Simulation summary

BaSe (space group Cmcm) by r2SCAN+rVV10 => enthalpy of formation -2.25 eV atom⁻¹; vs lab value: BaSe (Fm-3m): formation enthalpy = -89 kcal/mol (298.15 K)
CrSeBr (space group No. 216) by DFT-HSE06 => calculated Eg^dir 2.38 eV
Mo4Al2O9 (space group No. 147) by the RPA on the spins' coupling (on r2SCAN+U's orbitals) => E_AFM − EFM (RPA) -680 meV per magnetic atom
WO3 (space group No. 99) by DFT-r2SCAN => enthalpy of formation -2.29 eV atom⁻¹; vs lab value: WO3 (P21/c): formation enthalpy = -201.45 kcal/mol, or -2.1839 eV/atom (298 K, yellow form)
Y6O8(O2) (space group P21/c) by DFT-r2SCAN => calculated Eg^dir 4.74 eV
SrHfPtAu2 (space group P21/m) by DFT-r2SCAN => enthalpy of formation -0.91 eV atom⁻¹
Rb3Al2NO2F10 (space group No. 25) by DFT-HSE06 => calculated Eg^dir 3.78 eV
SnAlCr2Ti4 (space group No. 47) by DFT-r2SCAN => maximum local magnetic moment 3.10 μ_B, magnetisation μ0M 0.00 T, Fermi-level spin polarization magnitude 0.00 %, energy change from FM to the most stable non-FM ordering -373 meV per magnetic atom
AlNi4Si3 (space group No. 6) by DFT-r2SCAN => cell volume per atom 12.1 Å3/atom
OsTh3H4O4(101) surface (space group No. 123) by r2SCAN+rVV10 => surface energy γ 1.02 J m-2
Al2Mn6MoTi3(11-20) surface (space group No. 156) by DFT-r2SCAN => surface energy γ 2.05 J m-2
La2MgGeO6 (space group R-3) by DFT-r2SCAN => net spin moment 0.00 μB per atom
Zn3La2P4 (space group No. 11) by r2SCAN+rVV10 => density 5.23 g/cm^3, decomposition energy (negative if stable) 21 meV/atom, atomization energy per atom 4.05 eV atom⁻¹
Ra4RbB3N6(100) surface (space group No. 229) by DFT-r2SCAN => surface energy γ 0.62 J m-2
V2Cu3O8 (space group No. 166) by r2SCAN+U, by a search for non-collinear orders => M_tot (noncollinear) 0.00 μB per formula unit
W2Ta (space group No. 227) by DFT-r2SCAN => bulk modulus B0 271 GPa